crystal; system; theory; remark; result
inward diffusion of O at the Ru(10-10) surface; 1.4 O atoms/nm², from its most stable site on the surface to that up to 2.15 Å deep; r2SCAN+rVV10 + harmonic transition-state theory on rescaled rev-vdW-DF2 geometries and vibrations; -; "rate constant at 200 °C expressed as log₁₀(k/s⁻¹) -28.3; rate constant at 300 °C expressed as log₁₀(k/s⁻¹) -21.1; rate constant at 400 °C expressed as log₁₀(k/s⁻¹) -16.1"
dissociation of adsorbed CCHCHC(O)CHC into adsorbed CCHCHCCHC and O on Rh(111); -; RPBE//rev-vdW-DF2; not checked against measurements; reaction energy for separately adsorbed reactants and products -0.30 eV